{"formula": "trigonal Cs3P2Cl9", "sg": "P-3m1", "case": "Zn substitutional on P (ZnP), substitution level 1/4", "xc": "r2SCAN", "unit cell dimension a [angstrom]": 7.358, "c lattice constant [angstrom]": 9.002, "average of the 3 shortest interatomic distances from the doping site [angstrom]": 2.180, "relative variation of the volume per atom [%]": 0.043}